Simulation summary

According to r²SCAN, Nb10CoRh in C2/m, #12 (remark: doubtful: the cell and its end members may not have kept one structure) has a ΔE_mix vs. Cmmm Nb5Rh and Cmmm Nb5Co of 3.261 meV per atom.